compound & symmetry & case & theory & result \\
\hline
ordered Hg$_{0.5}$Cd$_{0.5}$Te$_{0.5}$Se$_{0.5}$ & R3m, #160 & - & the study of doping limits (r²SCAN, against HSE06's band edges) & n-type Fermi-level limit below E$_{C}$ -0.58 eV; p-type doping limit above the VBM -0.40 eV \\
Sc3GaN2 & P63/mmc & (0001) surface & DFT (LDA) & E$_{surf}$ 1.99 J/m2 \\